{"compound": "monoclinic La₄SbAs₂P", "space_group": "P2/m", "method": "r²SCAN+rVV10", "La 5d PDOS at EF (states/eV/La atom)": 0.024, "La 4f PDOS at EF (states/eV/La atom)": 0.008, "Sb 5s PDOS at EF (states/eV/Sb atom)": 0.00, "Sb 5p PDOS at EF (states/eV/Sb atom)": 0.047, "As 4s PDOS at EF (states/eV/As atom)": 0.00, "As 4p PDOS at EF (states/eV/As atom)": 0.029}
{"compound": "pyrochlore Sm₂Tc₂O₇", "method": "r²SCAN", "Bader volume averaged over Sm sites [Å³]": 14.8, "Bader volume averaged over Tc sites [Å³]": 11.0, "Bader volume averaged over O sites [Å³]": 12.5}
{"compound": "HoAuSn", "space_group": "P63mc", "method": "r²SCAN", "bare Drude plasma energy [eV]": 1.69, "lowest bare plasma energy over all polarisations [eV]": 1.12, "energy of the lowest plasmon mode [eV]": 13.45, "solar absorptance αs (opaque) [%]": 49, "VLT (10 nm film) [%]": 14, "width of the hyperbolic region [eV]": 0.00}
{"compound": "Nb3Co3Ir2", "space_group": "Pmmm", "method": "r²SCAN", "maximum spin moment within an atomic sphere [μ_B]": 1.67}
{"compound": "Sc5Ru4Ge", "space_group": "P4/mmm", "method": "r²SCAN", "bare Drude plasma energy [eV]": 5.58, "lowest bare plasma energy over all polarisations [eV]": 3.43, "energy of the lowest plasmon mode [eV]": 12.75, "solar absorptance αs (opaque) [%]": 42, "VLT (10 nm film) [%]": 29, "width of the hyperbolic region [eV]": 0.11}
{"compound": "Sr3GaSb3", "space_group": "P21/c", "method": "r²SCAN+rVV10", "distance to the convex hull [meV/atom]": 0.0, "E_coh per atom [eV per atom]": 3.53, "ρ_calc [g/cm³]": 4.93, "formation enthalpy with spin-orbit coupling [eV per atom]": -1.066, "measured": "density = 4.92 g/cm³ (theoretical density from unit cell)"}
{"compound": "cubic Cr₄RuRh", "space_group": "F4̄3m", "method": "r²SCAN", "maximum spin moment within an atomic sphere [μ_B]": 0.25, "splitting between spin-up and spin-down bands averaged over the top 1 eV of filled states [eV]": 0.085, "mean spin-splitting energy over the first 1 eV of the unoccupied bands [eV]": 0.049, "maximum spin polarisation of the current [%]": 10, "relative energy of the lowest-lying non-altermagnetic spin structure (lowest altermagnet taken as zero) [meV per magnetic atom]": 0.0}
{"compound": "tetragonal Cu₃GaSe₄", "space_group": "I4̄2m", "method": "r²SCAN", "copper 3d occupation number per atom": 9.6, "Cu 3d-band center vs. EF (occupied states) [eV]": -2.34, "gallium 4s occupation number per atom": 1.1, "Ga 4s-band center vs. EF (occupied states) [eV]": -7.49, "gallium 4p occupation number per atom": 1.7, "selenium 4p occupation number per atom": 4.7}
{"compound": "orthorhombic La₂YSn₇", "space_group": "Cmmm", "method": "r²SCAN", "C44 [GPa]": 26.6, "C55 [GPa]": 52.6, "C66 [GPa]": 32.0}
{"compound": "orthorhombic KTa₅O₁₃", "space_group": "Pbcm", "method": "r²SCAN", "me*[001] [mₑ]": 1.9, "effective electron mass in the b direction [mₑ]": 3.3, "me* along a [mₑ]": 13}
{"compound": "cubic Rb₄PbU₃O₁₂", "space_group": "Im3̄m", "method": "HSE", "theoretical electronic band gap [eV]": 3.48}
{"compound": "monoclinic Y₂SiO₅", "space_group": "P2₁/c", "method": "r²SCAN", "bandgap pressure coefficient αP [meV/GPa]": 20.3, "theoretical change in band gap per unit volumetric strain [eV]": -3.05, "theoretical dE_g^dir/d ln V [eV]": -3.32, "incompressibility K [GPa]": 150, "measured": "Y2SiO5 (X2, C2/c): bulk modulus = 108 GPa (ceramic)"}